First-principles data

We ran r²SCAN+rVV10 on BiBr2Cl [C2/m] and found that its phonon entropy Sph(50 K) is 45.6 J/(mol K), its phonon entropy Sph(100 K) is 93.2 J/(mol K), its phonon entropy Sph(200 K) is 154.8 J/(mol K), its phonon entropy Sph(298 K) is 193.2 J/(mol K), its phonon entropy Sph(600 K) is 262.0 J/(mol K) and its phonon entropy Sph(1000 K) is 312.4 J/(mol K).
We ran DFT-r2SCAN on hexagonal NbSi2 and found that its phonon entropy Sph(50 K) is 1.2 J/(mol K).